compound; space group; functional; shear modulus [GPa]; Young's modulus [GPa]
Na2ZnSn2As4; P-4m2, no. 115; r2SCAN+rVV10; 25; 64
Bi10Cu11Sb2S23; Pm, no. 6; r²SCAN; 21; 55
Tm2Rh3Ge; R-3m, no. 166; r²SCAN; 60; 159
Co11Ga; P-3m1, no. 164; r²SCAN; 56; 153